First-principles data

## Pt2CoPdNi4Si4 (Amm2)
HSE06 hybrid DFT results
N(E) within ~0.4 eV of EF: 0.212 states/eV per atom